Relaxed structures from a DFT study of Cu substituting for Al at the coincidence interface of RuAl(110) with O-terminated α-quartz SiO2(0001)

They can include metastable forms and reference structures, such as a clean host or a free molecule. Learned potentials proposed many of the starting structures, and made any amorphous part.

A periodic cell (Al65CuO72Ru66Si30), relaxed in r2SCAN with the first 38 atoms held:
234
Lattice="0 8.4365 0 -14.9137 0 0 -0.4803 -0.4658 24.4985" pbc="T T T"
Si -7.204 1.386 21.048
Si -12.244 1.448 21.085
Si -4.684 5.603 21.059
Si -9.737 5.685 21.062
Si -2.287 1.564 21.209
Si -14.626 5.866 21.15
O -5.94 1.934 21.897
O -3.353 5.96 21.913
O -13.342 0.714 22.037
O -10.944 1.733 22.004
O -10.786 4.905 22.041
O -5.75 5.009 22.131
O -13.321 6.007 22.081
O -8.534 6.11 22.073
O -8.107 0.61 22.187
O -1.005 1.626 22.215
O -3.445 1.168 22.319
O -0.766 5.387 22.341
Al -2.356 5.418 23.339
Al -5.171 1.172 23.378
Al -14.395 1.254 23.397
Ru -10.044 3.383 23.498
Ru -6.549 3.363 23.513
Al -11.093 0.989 23.643
Al -8.234 5.227 23.639
Al -11.251 5.661 23.627
Ru -9.485 7.542 23.556
Ru -12.856 7.611 23.581
Ru -3.693 7.573 23.608
Al -8.305 1.555 23.715
Ru -0.801 3.388 23.709
Al -14.129 5.356 23.68
Ru -6.838 7.683 23.672
Al -2.236 1.227 23.808
Ru -3.743 3.349 23.796
Al -5.337 5.646 23.759
Ru -0.823 7.485 23.801
Ru -12.723 3.238 23.884
Ru -6.239 1.712 1.102
Ru -12.24 1.813 1.057
Ru -3.236 5.907 1.107
Ru -9.243 5.955 1.141
Ru -0.333 6.008 1.144
Ru -9.258 1.723 1.186
Ru -0.235 1.697 1.196
Ru -3.332 1.757 1.185
Al -7.765 3.839 1.164
Al -4.838 3.862 1.24
Ru -12.209 5.925 1.182
Ru -6.299 5.962 1.179
Al -10.734 8.048 1.164
Al -4.754 8.052 1.198
Al -1.731 3.816 1.29
Al -13.807 3.892 1.322
Al -10.631 3.87 1.315
Al -13.639 8.058 1.265
Al -7.777 8.063 1.259
Al -1.854 8.102 1.274
Al -13.668 1.719 3.328
Al -10.744 1.733 3.324
Al -7.729 1.711 3.297
Al -4.805 1.733 3.304
Al -1.774 1.719 3.296
Ru -12.217 3.836 3.344
Ru -9.212 3.817 3.346
Ru -6.281 3.846 3.283
Ru -3.276 3.825 3.301
Al -13.706 5.949 3.321
Al -10.705 5.934 3.331
Al -4.741 5.937 3.258
Al -1.777 5.946 3.298
Al -7.793 5.958 3.306
Ru -12.189 8.044 3.323
Ru -6.251 8.043 3.318
Ru -9.253 8.062 3.321
Ru -3.293 8.058 3.307
Ru -0.278 8.053 3.304
Ru -0.284 3.829 3.37
Ru -6.251 1.721 5.435
Ru -3.276 1.721 5.391
Ru -0.265 1.72 5.422
Al -10.763 3.822 5.422
Al -7.695 3.828 5.41
Al -4.766 3.833 5.365
Al -1.796 3.824 5.421
Ru -6.253 5.949 5.37
Ru -3.251 5.947 5.375
Ru -0.287 5.935 5.426
Al -13.731 8.037 5.405
Al -10.673 8.045 5.441
Al -7.767 8.055 5.436
Al -4.749 8.056 5.42
Al -1.764 8.057 5.39
Ru -12.211 1.685 5.49
Ru -9.232 1.737 5.478
Al -13.657 3.83 5.462
Ru -9.227 5.912 5.494
Ru -12.197 5.953 5.482
Al -4.738 5.955 7.377
Al -7.708 1.684 7.537
Al -4.718 1.719 7.55
Al -1.794 1.728 7.451
Ru -9.205 3.816 7.541
Ru -6.241 3.825 7.548
Ru -3.311 3.831 7.48
Ru -0.278 3.819 7.507
Al -13.742 5.899 7.512
Al -1.769 5.939 7.529
Al -7.67 5.982 7.506
Ru -3.204 8.049 7.502
Ru -6.223 8.061 7.523
Al -13.71 1.747 7.575
Al -10.727 1.698 7.596
Al -10.712 5.931 7.6
Ru -12.249 8.032 7.558
Ru -0.248 8.051 7.583
Ru -12.124 3.808 7.719
Ru -9.28 8.034 7.705
Al -1.826 3.943 9.436
Al -4.673 8.201 9.513
Al -13.925 3.804 9.629
Ru -7.806 3.965 9.563
Ru -6.03 5.924 9.616
Ru -3.412 5.939 9.619
Ru -9.177 1.687 9.682
Ru -0.408 1.701 9.677
Ru -6.235 1.786 9.729
Al -4.701 3.734 9.675
Ru -12.332 5.855 9.676
Ru -9.072 6.071 9.74
Al -1.783 7.957 9.656
Ru -13.597 8.053 9.68
Al -7.472 8.083 9.683
Ru -3.102 1.743 9.787
Ru -10.367 3.905 9.813
Ru -0.273 5.942 9.773
Ru -11.005 8.081 9.78
Ru -12.256 1.79 9.883
Ru -9.268 7.898 11.448
Ru -12.209 3.64 11.468
Al -7.657 2.538 11.591
Al -10.855 5.949 11.629
Cu -4.562 6.883 11.583
Al -1.486 2.613 11.748
Al -1.977 5.663 11.654
Al -7.31 5.797 11.739
Al -14.075 1.119 11.771
Al -4.765 1.505 11.757
Al -10.447 1.852 11.943
Al -13.63 6.315 11.927
O -2.294 4.028 12.632
O -7.368 4.229 12.682
O -4.986 0.001 12.758
O -14.513 8.027 12.772
O -8.98 2.485 12.934
O -13.539 4.675 12.853
O -11.972 6.693 12.944
O -14.918 2.403 12.958
O -4.553 2.683 13.029
O -1.904 6.723 13.031
O -10.442 0.427 13.05
O -7.123 6.896 13.102
Si -3.515 3.651 13.725
Si -0.9 7.707 13.773
Si -6.094 7.902 13.819
Si -14.083 3.527 13.861
Si -8.384 3.696 13.852
Si -11.277 7.805 13.929
O -1.729 0.576 14.29
O -9.526 4.715 14.35
O -4.26 4.964 14.298
O -6.946 0.716 14.402
O -12.418 0.186 14.725
O -12.937 2.758 14.737
O -15.031 4.337 14.886
O -2.754 2.918 14.952
O -10.283 7.1 15.002
O -7.576 3.139 15.126
O -15.146 7.011 15.069
O -5.286 7.23 15.065
Si -2.174 1.536 15.528
Si -12.388 1.517 15.64
Si -9.694 5.735 15.62
Si -4.631 5.858 15.6
Si -7.151 1.672 15.679
Si -14.752 5.643 15.804
O -10.879 1.779 16.174
O -13.196 5.736 16.219
O -8.248 5.92 16.303
O -0.865 1.88 16.4
O -3.257 6.1 16.427
O -3.284 0.876 16.502
O -5.778 1.797 16.503
O -8.344 1.11 16.608
O -5.715 5.152 16.585
O -10.717 5.133 16.722
O -13.317 1.221 16.921
O -0.734 5.478 17.119
Si -9.784 1.338 17.3
Si -4.601 1.157 17.399
Si -12.156 5.411 17.411
Si -7.123 5.393 17.354
Si -14.784 1.389 17.559
Si -2.265 5.587 17.591
O -5.054 -0.25 18.037
O -10.175 -0.058 18.02
O -7.562 4.005 18.063
O -2.682 4.116 18.089
O -0.403 -0.008 18.167
O -12.655 4.095 18.206
O -9.693 2.513 18.405
O -12.086 6.649 18.448
O -6.991 6.521 18.505
O -4.313 2.174 18.626
O -14.706 2.494 18.734
O -2.261 6.634 18.827
Si -8.625 3.461 19.166
Si -6.033 7.619 19.19
Si -11.125 7.738 19.166
Si -3.547 3.434 19.257
Si -13.653 3.55 19.358
Si -1.261 7.775 19.368
O -6.893 0.383 19.823
O -11.996 0.495 19.804
O -9.363 4.725 19.823
O -4.55 4.531 19.857
O -14.505 4.759 19.997
O -2.184 0.446 20.076
O -7.928 2.65 20.362
O -10.304 7.034 20.361
O -5.182 6.979 20.388
O -12.813 2.857 20.537
O -2.591 2.964 20.486
O -15.147 7.224 20.48

A periodic cell (Al65CuO72Ru66Si30), relaxed in r2SCAN with the first 38 atoms held:
234
Lattice="0 8.4365 0 -14.9137 0 0 -0.4803 -0.4658 24.4985" pbc="T T T"
Si -7.204 1.386 21.048
Si -12.244 1.448 21.085
Si -4.684 5.603 21.059
Si -9.737 5.685 21.062
Si -2.287 1.564 21.209
Si -14.626 5.866 21.15
O -5.94 1.934 21.897
O -3.353 5.96 21.913
O -13.342 0.714 22.037
O -10.944 1.733 22.004
O -10.786 4.905 22.041
O -5.75 5.009 22.131
O -13.321 6.007 22.081
O -8.534 6.11 22.073
O -8.107 0.61 22.187
O -1.005 1.626 22.215
O -3.445 1.168 22.319
O -0.766 5.387 22.341
Al -2.356 5.418 23.339
Al -5.171 1.172 23.378
Al -14.395 1.254 23.397
Ru -10.044 3.383 23.498
Ru -6.549 3.363 23.513
Al -11.093 0.989 23.643
Al -8.234 5.227 23.639
Al -11.251 5.661 23.627
Ru -9.485 7.542 23.556
Ru -12.856 7.611 23.581
Ru -3.693 7.573 23.608
Al -8.305 1.555 23.715
Ru -0.801 3.388 23.709
Al -14.129 5.356 23.68
Ru -6.838 7.683 23.672
Al -2.236 1.227 23.808
Ru -3.743 3.349 23.796
Al -5.337 5.646 23.759
Ru -0.823 7.485 23.801
Ru -12.723 3.238 23.884
Ru -6.244 1.719 1.103
Ru -12.246 1.82 1.054
Ru -3.241 5.912 1.11
Ru -9.247 5.961 1.141
Ru -0.344 6.013 1.145
Ru -9.265 1.73 1.183
Ru -0.245 1.704 1.196
Ru -3.34 1.765 1.183
Al -7.771 3.844 1.164
Al -4.847 3.871 1.245
Ru -12.218 5.93 1.181
Ru -6.304 5.967 1.18
Al -10.742 8.052 1.16
Al -4.761 8.057 1.198
Al -1.74 3.822 1.292
Al -13.817 3.899 1.324
Al -10.638 3.878 1.315
Al -13.648 8.063 1.26
Al -7.782 8.07 1.258
Al -1.865 8.108 1.274
Al -13.69 1.731 3.318
Al -10.758 1.744 3.312
Al -7.738 1.721 3.287
Al -4.82 1.746 3.303
Al -1.791 1.73 3.294
Ru -12.23 3.848 3.345
Ru -9.222 3.829 3.347
Ru -3.293 3.837 3.308
Ru -6.297 3.861 3.291
Al -10.723 5.944 3.323
Al -4.754 5.948 3.269
Al -13.727 5.959 3.321
Al -7.795 5.969 3.311
Al -1.801 5.958 3.312
Ru -12.206 8.055 3.314
Ru -9.268 8.07 3.311
Ru -6.264 8.054 3.319
Ru -3.309 8.07 3.308
Ru -0.294 8.061 3.298
Ru -0.304 3.843 3.373
Ru -6.275 1.739 5.426
Ru -3.297 1.74 5.388
Ru -0.289 1.737 5.418
Al -10.771 3.834 5.433
Al -7.72 3.848 5.431
Al -1.826 3.845 5.428
Al -4.792 3.852 5.385
Ru -6.262 5.963 5.393
Ru -3.28 5.963 5.404
Ru -0.312 5.95 5.437
Al -13.758 8.05 5.392
Al -10.7 8.059 5.423
Al -7.79 8.064 5.419
Al -4.77 8.071 5.423
Al -1.784 8.073 5.379
Ru -12.24 1.701 5.464
Ru -9.247 1.752 5.456
Al -13.682 3.847 5.461
Ru -9.254 5.924 5.471
Ru -12.222 5.965 5.477
Al -1.813 1.755 7.449
Al -10.772 1.717 7.524
Al -7.745 1.707 7.535
Al -4.742 1.746 7.527
Ru -0.312 3.839 7.507
Ru -3.352 3.864 7.505
Al -13.759 5.913 7.528
Al -7.719 5.984 7.483
Al -4.76 5.984 7.459
Ru -12.283 8.048 7.545
Ru -6.272 8.087 7.505
Ru -3.213 8.073 7.49
Al -13.737 1.758 7.556
Ru -9.214 3.83 7.595
Ru -6.291 3.837 7.589
Al -10.733 5.936 7.577
Al -1.799 5.96 7.565
Ru -0.274 8.064 7.573
Ru -12.156 3.822 7.704
Ru -9.319 8.047 7.66
Al -4.704 8.204 9.423
Al -1.858 3.967 9.452
Ru -9.305 1.645 9.617
Al -13.955 3.805 9.614
Ru -6.206 5.959 9.59
Ru -0.406 1.704 9.664
Ru -6.216 1.797 9.713
Al -4.742 3.838 9.69
Ru -7.838 3.892 9.692
Ru -12.33 5.807 9.676
Ru -9.132 6.049 9.663
Ru -13.634 8.005 9.683
Ru -11.059 8.032 9.73
Al -1.793 7.997 9.673
Al -7.537 8.104 9.677
Ru -12.297 1.769 9.842
Ru -3.131 1.784 9.756
Ru -10.408 3.885 9.833
Ru -0.287 5.948 9.786
Ru -3.395 6.024 9.762
Ru -12.227 3.572 11.436
Ru -9.332 7.92 11.4
Al -7.802 1.858 11.522
Al -4.882 6.741 11.602
Al -4.662 1.573 11.707
Al -1.468 2.597 11.729
Cu -10.696 5.732 11.656
Al -1.969 5.659 11.726
Al -7.583 5.918 11.745
Al -14.082 1.08 11.767
Al -10.493 1.84 11.986
Al -13.497 6.276 11.966
O -4.651 -0.031 12.653
O -2.26 3.987 12.656
O -13.507 4.598 12.825
O -7.62 4.581 12.849
O -14.481 8.034 12.806
O -8.917 2.399 12.895
O -6.304 6.714 12.864
O -10.45 0.364 13.035
O -14.916 2.371 12.954
O -12.011 6.653 12.967
O -4.532 2.661 13.066
O -1.804 6.648 13.136
Si -8.411 3.647 13.835
Si -3.469 3.615 13.752
Si -0.824 7.681 13.834
Si -5.724 7.911 13.806
Si -14.054 3.475 13.859
Si -11.252 7.703 13.921
O -1.69 0.532 14.34
O -6.81 0.559 14.296
O -4.183 4.956 14.31
O -9.656 4.389 14.562
O -12.923 2.67 14.72
O -12.328 0.097 14.8
O -14.968 4.326 14.884
O -10.205 6.949 14.914
O -2.724 2.881 14.984
O -7.447 3.016 14.98
O -15.048 7.009 15.136
O -4.985 7.305 15.101
Si -12.332 1.466 15.648
Si -2.11 1.514 15.562
Si -7.08 1.566 15.569
Si -9.677 5.607 15.639
Si -4.485 5.853 15.626
Si -14.661 5.613 15.822
O -10.826 1.772 16.16
O -13.098 5.674 16.213
O -8.176 5.83 16.211
O -5.72 1.68 16.42
O -0.785 1.881 16.395
O -3.107 6.042 16.437
O -8.302 1.022 16.479
O -3.196 0.866 16.571
O -5.63 5.216 16.579
O -13.25 1.209 16.949
O -10.63 5.189 16.875
Si -9.704 1.315 17.247
O -0.612 5.424 17.161
Si -7.066 5.409 17.319
Si -4.557 1.14 17.399
Si -12.11 5.428 17.466
Si -14.721 1.386 17.568
Si -2.144 5.544 17.627
O -10.124 -0.051 18.017
O -4.99 -0.25 18.079
O -7.468 4.041 18.087
O -2.604 4.087 18.122
O -0.362 -0.001 18.18
O -9.557 2.508 18.326
O -12.606 4.121 18.275
O -6.991 6.579 18.434
O -12.108 6.706 18.457
O -4.343 2.219 18.587
O -14.666 2.497 18.736
O -2.185 6.611 18.841
Si -8.565 3.481 19.152
Si -6.028 7.63 19.185
Si -11.1 7.764 19.156
Si -3.541 3.44 19.253
Si -13.638 3.561 19.382
Si -1.225 7.787 19.377
O -6.891 0.395 19.812
O -11.962 0.531 19.791
O -4.532 4.555 19.836
O -9.345 4.719 19.823
O -14.521 4.76 19.998
O -2.173 0.451 20.067
O -7.91 2.662 20.368
O -10.299 7.032 20.351
O -5.217 6.97 20.399
O -2.615 2.959 20.497
O -15.123 7.244 20.505
O -12.826 2.867 20.579

A periodic cell (Al65CuO72Ru66Si30), relaxed in r2SCAN with the first 38 atoms held:
234
Lattice="0 8.4365 0 -14.9137 0 0 -0.4803 -0.4658 24.4985" pbc="T T T"
Si -7.204 1.386 21.048
Si -12.244 1.448 21.085
Si -4.684 5.603 21.059
Si -9.737 5.685 21.062
Si -2.287 1.564 21.209
Si -14.626 5.866 21.15
O -5.94 1.934 21.897
O -3.353 5.96 21.913
O -13.342 0.714 22.037
O -10.944 1.733 22.004
O -10.786 4.905 22.041
O -5.75 5.009 22.131
O -13.321 6.007 22.081
O -8.534 6.11 22.073
O -8.107 0.61 22.187
O -1.005 1.626 22.215
O -3.445 1.168 22.319
O -0.766 5.387 22.341
Al -2.356 5.418 23.339
Al -5.171 1.172 23.378
Al -14.395 1.254 23.397
Ru -10.044 3.383 23.498
Ru -6.549 3.363 23.513
Al -11.093 0.989 23.643
Al -8.234 5.227 23.639
Al -11.251 5.661 23.627
Ru -9.485 7.542 23.556
Ru -12.856 7.611 23.581
Ru -3.693 7.573 23.608
Al -8.305 1.555 23.715
Ru -0.801 3.388 23.709
Al -14.129 5.356 23.68
Ru -6.838 7.683 23.672
Al -2.236 1.227 23.808
Ru -3.743 3.349 23.796
Al -5.337 5.646 23.759
Ru -0.823 7.485 23.801
Ru -12.723 3.238 23.884
Ru -6.247 1.717 1.101
Ru -12.25 1.817 1.053
Ru -3.244 5.91 1.109
Ru -9.25 5.959 1.139
Ru -0.345 6.01 1.145
Ru -9.267 1.728 1.182
Ru -0.246 1.701 1.197
Ru -3.34 1.761 1.183
Al -7.774 3.843 1.163
Al -4.847 3.867 1.24
Ru -12.22 5.928 1.18
Ru -6.306 5.967 1.177
Al -10.745 8.051 1.16
Al -4.761 8.056 1.198
Al -1.741 3.82 1.289
Al -13.82 3.896 1.321
Al -10.643 3.876 1.313
Al -13.652 8.061 1.26
Al -7.786 8.068 1.256
Al -1.866 8.105 1.273
Al -13.691 1.726 3.324
Al -10.764 1.742 3.312
Al -7.745 1.722 3.289
Al -4.822 1.742 3.3
Al -1.794 1.728 3.292
Ru -12.242 3.843 3.341
Ru -9.231 3.826 3.34
Ru -3.292 3.836 3.301
Ru -6.295 3.857 3.282
Al -10.732 5.942 3.319
Al -4.758 5.947 3.266
Al -13.729 5.957 3.317
Al -7.8 5.966 3.305
Al -1.804 5.956 3.307
Ru -12.211 8.055 3.314
Ru -9.272 8.07 3.309
Ru -6.269 8.053 3.314
Ru -3.31 8.066 3.308
Ru -0.3 8.057 3.301
Ru -0.307 3.84 3.371
Ru -6.277 1.737 5.423
Ru -3.302 1.736 5.382
Ru -0.294 1.735 5.414
Al -10.796 3.836 5.414
Al -7.723 3.846 5.402
Al -4.78 3.85 5.372
Al -1.828 3.841 5.432
Ru -0.319 5.944 5.434
Ru -6.266 5.96 5.385
Ru -3.282 5.961 5.402
Al -13.764 8.049 5.396
Al -10.709 8.056 5.421
Al -7.797 8.068 5.414
Al -4.775 8.068 5.418
Al -1.788 8.066 5.384
Ru -12.239 1.694 5.478
Ru -9.263 1.752 5.462
Al -13.693 3.839 5.468
Ru -9.264 5.929 5.46
Ru -12.239 5.963 5.471
Al -1.817 1.744 7.436
Al -7.75 1.709 7.533
Al -4.749 1.744 7.53
Ru -9.247 3.83 7.521
Ru -6.274 3.839 7.534
Ru -0.326 3.832 7.525
Ru -3.34 3.86 7.514
Al -13.782 5.906 7.524
Al -7.735 5.996 7.46
Al -4.76 5.982 7.453
Ru -6.285 8.087 7.498
Ru -3.231 8.07 7.486
Al -10.778 1.719 7.581
Al -13.736 1.76 7.553
Al -10.764 5.935 7.556
Al -1.808 5.951 7.571
Ru -12.281 8.034 7.552
Ru -0.279 8.059 7.574
Ru -12.174 3.823 7.715
Ru -9.337 8.06 7.671
Al -4.724 8.202 9.427
Al -1.857 3.939 9.534
Ru -7.842 3.969 9.55
Ru -0.44 1.648 9.62
Al -13.971 3.791 9.647
Ru -6.228 5.972 9.58
Ru -9.176 6.067 9.617
Ru -9.246 1.679 9.668
Ru -3.13 1.742 9.692
Ru -6.247 1.812 9.718
Al -4.755 3.823 9.66
Ru -12.358 5.85 9.687
Al -1.821 7.964 9.686
Ru -13.637 8.055 9.666
Ru -11.047 8.082 9.749
Al -7.544 8.132 9.679
Ru -10.403 3.89 9.804
Ru -3.419 6.01 9.751
Ru -0.299 5.95 9.789
Ru -12.297 1.788 9.896
Ru -12.21 3.643 11.463
Ru -9.265 7.81 11.463
Al -7.711 2.514 11.557
Cu -1.542 2.626 11.638
Al -10.844 5.938 11.635
Al -4.932 6.692 11.599
Al -4.706 1.537 11.689
Al -7.579 5.82 11.737
Al -14.222 1.115 11.797
Al -2.023 5.616 11.764
Al -10.466 1.793 11.928
Al -13.628 6.304 11.97
O -4.769 -0.099 12.612
O -2.371 4.092 12.699
O -7.502 4.235 12.656
O -14.508 7.954 12.76
O -8.992 2.392 12.935
O -13.499 4.657 12.864
O -6.372 6.59 12.938
O -10.43 0.36 13.03
O -11.979 6.672 12.952
O -14.673 2.293 13.071
O -4.536 2.583 13.068
O -1.891 6.703 13.111
Si -3.503 3.587 13.754
Si -0.863 7.671 13.821
Si -5.789 7.846 13.814
Si -13.965 3.485 13.902
Si -8.409 3.603 13.857
Si -11.266 7.764 13.939
O -6.847 0.517 14.321
O -1.667 0.54 14.348
O -4.308 4.87 14.357
O -9.536 4.579 14.455
O -12.372 0.187 14.74
O -12.756 2.824 14.803
O -14.933 4.291 14.92
O -2.747 2.874 14.998
O -7.491 2.99 15.031
O -10.265 7.027 14.991
O -15.067 6.973 15.097
O -5 7.278 15.097
Si -7.068 1.531 15.594
Si -2.099 1.522 15.56
Si -4.513 5.823 15.638
Si -12.294 1.522 15.656
Si -9.664 5.685 15.652
Si -14.662 5.604 15.822
O -10.766 1.718 16.162
O -13.1 5.717 16.218
O -8.182 5.899 16.257
O -5.687 1.679 16.396
O -0.776 1.89 16.4
O -3.116 6.015 16.418
O -8.254 0.991 16.546
O -3.168 0.849 16.582
O -5.648 5.234 16.635
O -10.635 5.143 16.822
O -13.226 1.241 16.943
O -0.614 5.437 17.163
Si -9.672 1.284 17.28
Si -4.534 1.134 17.392
Si -12.102 5.418 17.448
Si -7.08 5.43 17.363
Si -14.705 1.395 17.562
Si -2.149 5.549 17.618
O -10.095 -0.077 18.048
O -4.998 -0.251 18.071
O -7.498 4.046 18.087
O -2.596 4.097 18.137
O -15.246 0.002 18.178
O -9.563 2.489 18.348
O -12.604 4.114 18.256
O -7.005 6.579 18.493
O -12.071 6.683 18.453
O -4.335 2.218 18.581
O -14.659 2.498 18.739
O -2.193 6.636 18.816
Si -8.578 3.477 19.163
Si -6.018 7.639 19.197
Si -11.095 7.755 19.172
Si -3.542 3.442 19.254
Si -13.63 3.562 19.377
Si -1.217 7.795 19.363
O -6.883 0.41 19.809
O -11.967 0.523 19.791
O -4.539 4.556 19.835
O -9.363 4.72 19.817
O -14.509 4.762 19.997
O -2.161 0.461 20.058
O -7.913 2.669 20.38
O -10.303 7.039 20.378
O -5.201 6.982 20.408
O -2.624 2.962 20.506
O -15.129 7.239 20.498
O -12.813 2.869 20.571

A periodic cell (Al65CuO72Ru66Si30), relaxed in r2SCAN with the first 38 atoms held:
234
Lattice="0 8.4365 0 -14.9137 0 0 -0.4803 -0.4658 24.4985" pbc="T T T"
Si -7.204 1.386 21.048
Si -12.244 1.448 21.085
Si -4.684 5.603 21.059
Si -9.737 5.685 21.062
Si -2.287 1.564 21.209
Si -14.626 5.866 21.15
O -5.94 1.934 21.897
O -3.353 5.96 21.913
O -13.342 0.714 22.037
O -10.944 1.733 22.004
O -10.786 4.905 22.041
O -5.75 5.009 22.131
O -13.321 6.007 22.081
O -8.534 6.11 22.073
O -8.107 0.61 22.187
O -1.005 1.626 22.215
O -3.445 1.168 22.319
O -0.766 5.387 22.341
Al -2.356 5.418 23.339
Al -5.171 1.172 23.378
Al -14.395 1.254 23.397
Ru -10.044 3.383 23.498
Ru -6.549 3.363 23.513
Al -11.093 0.989 23.643
Al -8.234 5.227 23.639
Al -11.251 5.661 23.627
Ru -9.485 7.542 23.556
Ru -12.856 7.611 23.581
Ru -3.693 7.573 23.608
Al -8.305 1.555 23.715
Ru -0.801 3.388 23.709
Al -14.129 5.356 23.68
Ru -6.838 7.683 23.672
Al -2.236 1.227 23.808
Ru -3.743 3.349 23.796
Al -5.337 5.646 23.759
Ru -0.823 7.485 23.801
Ru -12.723 3.238 23.884
Ru -6.242 1.728 1.101
Ru -12.248 1.826 1.053
Ru -3.24 5.921 1.111
Ru -9.245 5.97 1.138
Ru -0.345 6.021 1.145
Ru -9.266 1.738 1.181
Ru -0.244 1.712 1.197
Ru -3.338 1.772 1.184
Al -7.771 3.85 1.161
Al -4.842 3.88 1.241
Ru -12.22 5.939 1.18
Ru -6.304 5.976 1.178
Al -10.743 8.059 1.16
Al -4.759 8.065 1.197
Al -1.739 3.831 1.291
Al -13.819 3.908 1.322
Al -10.641 3.889 1.311
Al -13.651 8.072 1.26
Al -7.781 8.081 1.256
Al -1.862 8.118 1.276
Al -13.693 1.749 3.323
Al -7.734 1.742 3.282
Al -1.79 1.748 3.297
Al -10.762 1.763 3.308
Al -4.815 1.762 3.303
Ru -9.224 3.848 3.337
Ru -12.238 3.867 3.339
Ru -6.29 3.879 3.281
Ru -3.289 3.855 3.305
Al -13.73 5.979 3.319
Al -10.725 5.964 3.315
Al -7.795 5.987 3.308
Al -4.749 5.967 3.267
Al -1.8 5.975 3.312
Ru -12.209 8.076 3.314
Ru -9.266 8.091 3.309
Ru -6.262 8.072 3.316
Ru -3.307 8.087 3.309
Ru -0.294 8.079 3.305
Ru -0.303 3.862 3.375
Ru -9.244 1.781 5.442
Ru -6.269 1.764 5.425
Ru -3.294 1.764 5.394
Ru -0.291 1.763 5.426
Al -10.787 3.867 5.404
Al -7.711 3.878 5.4
Al -4.777 3.878 5.371
Al -1.822 3.871 5.434
Ru -6.257 5.991 5.386
Ru -3.278 5.99 5.407
Ru -0.314 5.978 5.442
Al -13.758 8.082 5.406
Al -10.704 8.094 5.422
Al -7.79 8.094 5.417
Al -4.765 8.098 5.425
Al -1.785 8.098 5.384
Ru -12.239 1.729 5.463
Al -13.685 3.877 5.462
Ru -12.231 6.005 5.47
Ru -9.261 5.961 5.46
Al -7.744 1.746 7.531
Al -13.725 1.805 7.547
Al -10.744 1.764 7.517
Al -4.736 1.776 7.542
Al -1.811 1.791 7.459
Ru -9.234 3.877 7.511
Ru -6.265 3.873 7.539
Ru -3.341 3.893 7.512
Ru -0.31 3.875 7.521
Al -13.767 5.953 7.521
Al -7.723 6.032 7.454
Al -4.754 6.02 7.465
Ru -6.272 8.125 7.501
Ru -3.208 8.102 7.501
Al -10.763 5.983 7.566
Al -1.8 5.989 7.575
Ru -12.28 8.084 7.576
Ru -0.28 8.095 7.598
Ru -12.153 3.879 7.69
Ru -9.336 8.093 7.676
Al -4.711 8.233 9.435
Al -1.846 3.987 9.484
Ru -9.251 1.714 9.648
Ru -0.4 1.735 9.642
Al -13.931 3.84 9.63
Ru -7.845 3.99 9.554
Ru -6.236 6.005 9.579
Ru -9.155 6.104 9.612
Ru -12.182 1.842 9.741
Ru -6.231 1.846 9.719
Al -4.748 3.864 9.676
Ru -12.385 5.904 9.714
Al -1.817 8.018 9.718
Ru -13.668 8.148 9.677
Al -7.536 8.177 9.684
Ru -3.116 1.796 9.769
Ru -10.404 3.929 9.789
Ru -3.404 6.037 9.761
Ru -0.293 5.995 9.791
Ru -11.06 8.089 9.783
Al -7.727 2.509 11.546
Ru -12.21 3.608 11.454
Ru -9.254 7.812 11.457
Al -10.816 5.903 11.634
Al -4.931 6.692 11.595
Cu -13.763 1.415 11.69
Al -4.721 1.539 11.703
Al -7.57 5.814 11.743
Al -1.395 2.542 11.809
Al -2.061 5.624 11.759
Al -10.495 1.771 11.923
Al -13.585 6.284 12.08
O -4.784 -0.1 12.616
O -2.325 3.93 12.633
O -7.514 4.222 12.649
O -9.005 2.377 12.926
O -13.502 4.595 12.871
O -14.512 7.6 12.877
O -10.441 0.343 13.031
O -14.978 2.421 13.046
O -11.904 6.589 12.989
O -6.349 6.555 12.95
O -4.566 2.577 13.097
O -1.971 6.544 13.223
Si -3.494 3.543 13.761
Si -8.416 3.582 13.85
Si -5.78 7.82 13.824
Si -14.08 3.479 13.907
Si -0.889 7.527 13.864
Si -11.234 7.727 13.953
O -6.853 0.472 14.338
O -1.688 0.472 14.277
O -4.223 4.861 14.351
O -9.536 4.555 14.466
O -12.361 0.101 14.773
O -12.918 2.692 14.754
O -14.97 4.343 14.942
O -2.708 2.813 14.965
O -7.478 2.968 15.008
O -10.199 7.028 14.998
O -4.965 7.256 15.094
O -0.32 6.987 15.292
Si -2.087 1.438 15.519
Si -12.339 1.461 15.646
Si -7.078 1.511 15.589
Si -4.467 5.809 15.64
Si -9.643 5.669 15.658
Si -14.691 5.613 15.901
O -10.814 1.74 16.139
O -13.112 5.73 16.227
O -8.157 5.861 16.26
O -5.699 1.653 16.399
O -0.76 1.813 16.352
O -3.08 5.999 16.435
O -8.29 1 16.524
O -3.174 0.822 16.56
O -5.617 5.21 16.619
O -10.638 5.147 16.817
O -13.227 1.187 16.964
Si -9.709 1.305 17.255
O -0.587 5.355 17.266
Si -4.533 1.114 17.383
Si -12.104 5.421 17.449
Si -7.047 5.406 17.36
Si -14.714 1.364 17.555
Si -2.139 5.52 17.654
O -10.121 -0.056 18.032
O -4.989 -0.269 18.068
O -7.472 4.029 18.095
O -2.624 4.072 18.137
O -15.265 -0.013 18.192
O -12.612 4.113 18.248
O -9.576 2.513 18.32
O -6.982 6.562 18.485
O -12.069 6.677 18.462
O -4.342 2.195 18.578
O -14.675 2.499 18.706
O -2.203 6.614 18.845
Si -8.578 3.475 19.155
Si -6.012 7.633 19.197
Si -11.094 7.757 19.169
Si -3.564 3.424 19.259
Si -13.645 3.556 19.361
Si -1.231 7.783 19.379
O -6.876 0.403 19.811
O -11.968 0.516 19.798
O -4.555 4.545 19.839
O -9.354 4.72 19.817
O -14.512 4.755 20.003
O -2.173 0.455 20.064
O -7.929 2.654 20.371
O -10.289 7.041 20.367
O -5.195 6.983 20.41
O -2.636 2.958 20.508
O -15.132 7.241 20.509
O -12.826 2.857 20.553
